Within r2SCAN with HSE06 band edges, interstitial H in Nb2O5 (P1) is found to have a transition level ε(1+/0) measured from the VBM of 3.04 eV and a transition level ε(1+/0) measured down from the CBM of 0.01 eV.

A phosphorus-on-indium antisite defect in zincblende indium(III) phosphide (F-43m) was studied in DD-RSH-CAM, where its transition level ε(2+/1+) measured from the VBM equals 0.97 eV, its transition level ε(2+/1+) measured down from the CBM equals 0.48 eV, its transition level ε(1+/0) measured from the VBM equals 1.20 eV and its transition level ε(1+/0) measured down from the CBM equals 0.26 eV.